Within PBEsol, Ge2ZrSiO6 [P4/mmm, No. 123] (remark: doubtful) is found to have a hole effective mass (harmonic mean over directions) of 1.466 m_0. Within PBEsol, Li4Br3Cl [Pm-3m, No. 221] (shear strain of +1.12% between the [001] and [110] directions) is found to have a hole effective mass (harmonic mean over directions) of 0.937 m_0, an energy relative to the unstrained structure of 0.157 meV/atom and a shear stress component of 0.233 GPa. Within r²SCAN, ZrSiC2 [R3m, No. 160] is found to have a hole effective mass (harmonic mean over directions) of 0.811 m_0. CaCdMg2Te4 [Cm, No. 8] was studied in PW91 (remark: doubtful), where its hole effective mass (harmonic mean over directions) equals 0.619 m_0. CrCuO2 [C2/m, No. 12] (uniaxial strain ε = +2.4% along [001]) was studied in r²SCAN (remark: doubtful: the k-points may have missed a band edge, or a crossing of bands), where its hole effective mass (harmonic mean over directions) equals 2.265 m_0. Li5PS4Cl2 [Amm2] (-1% biaxial strain in the (001) plane) was studied in PBEsol, where its hole effective mass (harmonic mean over directions) equals 1.265 m_0, its energy relative to the unstrained structure equals 0.847 meV/atom and its average in-plane stress (tensile positive) equals -0.696 GPa. Mg3Ca3N4 [P2/m, No. 10] was studied in PBE (remark: doubtful), where its hole effective mass (harmonic mean over directions) equals 1.754 m_0. Within GLLB-SC, HfCs2F6 [P-3m1, No. 164] (remark: doubtful) is found to have a hole effective mass (harmonic mean over directions) of 2.001 m_0. Within PBEsol, LiNa5F6 [C2/m, No. 12] (uniaxial strain ε = -1% along [100]) is found to have a hole effective mass (harmonic mean over directions) of 2.507 m_0, an energy relative to the unstrained structure of 0.307 meV/atom and an applied uniaxial stress (σ > 0 for tension) of -0.846 GPa. GaInTe2 [P-6m2, No. 187] was studied in PBE+D3(BJ) (remark: doubtful: the gap is so narrow that the bands may be inverted), where its hole effective mass (harmonic mean over directions) equals 0.080 m_0. SnGeSi3 [Cm, No. 8] was studied in LDA (remark: doubtful: the gap is so narrow that the bands may be inverted), where its hole effective mass (harmonic mean over directions) equals 0.135 m_0. Within PBE, Ga6PAs5 [Cm, No. 8] ((001) biaxial strain, ε = -2.25%) is found to have a hole effective mass (harmonic mean over directions) of 0.090 m_0, an energy relative to the unstrained structure of 12.11 meV/atom and an average in-plane stress (tensile positive) of -3.735 GPa.